Computed values

compound; case; theory; remark; result
amorphous SiO2 with 4.1 Si-CH3 groups/nm²; reaction aniline → NHPh* + H* (by N-H scission, opening one of the surface's Si-O bonds), 1.45 nm² cell, gas at 10 Pa; transition-state theory on HSE06-D3(BJ)//r²SCAN+rVV10; "r2SCAN+rVV10 missed its lab check on sticking probabilities; may include the release of crowding strain; one patch of a glass that a learned potential made; the saddle covers only part of the step; the slab may have a lower form"; "Arrhenius activation energy for reaction from the adsorbed state (250 °C) 1.14 eV; base-10 logarithm of the unimolecular rate constant from the adsorbed state in s⁻¹ at 250 °C 0.6; log10 of the backward rate constant (s⁻¹) at 250 °C 5.0; log10 of the site-normalised forward rate (s⁻¹) at 250 °C, reverse step neglected -4.1"
a-Al2O3 (7.2 OH/nm²); "reaction C2F3O2* + H2 → CF3COOH + H* at a full inhibitor layer of CF3COOH (bound by CF3COOH + OH* → C2O2F3* + H2O; 3.6 per nm²), 1.11 nm² cell, gas at 10 Pa"; transition-state theory on HSE06-D3(BJ)//r²SCAN+rVV10; "r2SCAN+rVV10 missed its lab check on layers' densities and losses; one patch of a glass that a learned potential made; the slab has a lower form"; "Arrhenius activation energy for reaction from the adsorbed state (250 °C) 1.97 eV; base-10 logarithm of the unimolecular rate constant from the adsorbed state in s⁻¹ at 250 °C -7.6; log10 of the backward rate constant (s⁻¹) at 250 °C 5.8; Arrhenius-form activation energy for release of the gaseous product from the surface at 250 °C 0.75 eV; log10 of the desorption rate constant of the gaseous product in s⁻¹ at 250 °C 9.9; log10 of the reactive uptake coefficient at 250 °C -20.8"
Ru(0001) (clean surface); "reaction AlMe2(OiPr) → AlMe(OiPr)* + Me* (AlMe2(OiPr) = isopropoxodimethylaluminium) at a full inhibitor layer of bis(dimethylamino)dimethylsilane (bound by SiMe2(NMe2)2 → SiC6H17N2* + ½ H2; 1.9 per nm²), less one molecule per cell,, 1.57 nm² cell, gas at 10 Pa"; transition-state theory on r²SCAN+rVV10; "not checked against measurements; from a constrained structure, not a true saddle; with estimated vibrations"; "Arrhenius activation energy for reaction from the adsorbed state (250 °C) 0.07 eV; log₁₀ of the Arrhenius prefactor for the surface reaction starting from the adsorbed state, in s⁻¹, at 250 °C 13.1; base-10 logarithm of the unimolecular rate constant from the adsorbed state in s⁻¹ at 250 °C 12.4; log10 of the backward rate constant (s⁻¹) at 250 °C 12.1; log10 of the site-normalised forward rate (s⁻¹) at 250 °C, reverse step neglected 4.3"
β-Si3N4(0001) with 6.0 OH and 6.0 NH per nm²; reaction O-H* + Ru(tmm)(CO)3 → O-Ru(CO)3(tmm·H)* (Ru(tmm)(CO)3 = tricarbonyl(trimethylenemethane)ruthenium), 1.50 nm² cell, gas at 10 Pa; transition-state theory on optB88-vdW//r²SCAN+rVV10; "r2SCAN+rVV10 missed its lab check on sticking probabilities; a lower path may exist; the slab has a lower form"; "Arrhenius activation energy for reaction from the adsorbed state (250 °C) 1.27 eV; base-10 logarithm of the unimolecular rate constant from the adsorbed state in s⁻¹ at 250 °C 0.3; log10 of the backward rate constant (s⁻¹) at 250 °C 1.2; log10 of the site-normalised forward rate (s⁻¹) at 250 °C, reverse step neglected -7.1"
a-HfO2 (6.7 OH/nm²); "reaction O-H* + Hf(MeCp)2Me2 → O-Hf(MeCp)2Me* + CH4 (Hf(MeCp)2Me2 = dimethylbis(methylcyclopentadienyl)hafnium) at a full inhibitor layer of acetic acid (bound by AcOH + OH* → C2H3O2* + H2O; 6.7 per nm²), less one molecule per cell,, 1.19 nm² cell, gas at 10 Pa"; transition-state theory on r²SCAN+rVV10; "not checked against measurements; a surface atom is drawn up, over an unknown barrier; an unconfirmed saddle; one patch of a glass that a learned potential made; with estimated vibrations"; "Arrhenius activation energy for reaction from the adsorbed state (250 °C) 1.37 eV; log₁₀ of the Arrhenius prefactor for the surface reaction starting from the adsorbed state, in s⁻¹, at 250 °C 12.4; base-10 logarithm of the unimolecular rate constant from the adsorbed state in s⁻¹ at 250 °C -0.7; log10 of the backward rate constant (s⁻¹) at 250 °C -11.4; log10 of the reactive uptake coefficient at 250 °C -12.5"
bare W(110); "reaction [C2H3O2]* + HfCl4 → Cl* + [C2H3O2]HfCl3* at a full inhibitor layer of acetic acid (bound by AcOH → C2H3O2* + ½ H2; 7.4 per nm²), less one molecule per cell,, 1.48 nm² cell, gas at 10 Pa"; transition-state theory on r²SCAN+rVV10; "not checked against measurements; with estimated vibrations"; "Arrhenius activation energy for reaction from the adsorbed state (250 °C) 0.97 eV; log₁₀ of the Arrhenius prefactor for the surface reaction starting from the adsorbed state, in s⁻¹, at 250 °C 11.3; base-10 logarithm of the unimolecular rate constant from the adsorbed state in s⁻¹ at 250 °C 1.9; log10 of the backward rate constant (s⁻¹) at 250 °C 10.1; log10 of the site-normalised forward rate (s⁻¹) at 250 °C, reverse step neglected -8.0"
bare TiN(100) surface; "reaction Mo(C6H6)2 → C12H11Mo* + H* (by C-H scission, on the surface's metal atoms) at a full inhibitor layer of aniline (bound by aniline → C6H6N* + ½ H2; 4.5 per nm²), 1.78 nm² cell, gas at 10 Pa"; transition-state theory on optB88-vdW//r²SCAN+rVV10; "not checked against measurements; a spectator ligand has slipped on or left its metal; with estimated vibrations"; "Arrhenius activation energy for reaction from the adsorbed state (250 °C) 4.13 eV; base-10 logarithm of the unimolecular rate constant from the adsorbed state in s⁻¹ at 250 °C -27.0"